crystal, system, theory, remark, activation energy relative to the separately adsorbed reactants [eV]
reaction hfac* + HI* → Hhfac* + I* on Ru(0001), "Hhfac: hexafluoroacetylacetone (enol), hfac: hexafluoroacetylacetonate", rev-vdW-DF2, this method missed its lab check; a lower minimum lies just before the saddle; the top lies below the separated reactants or products, -0.27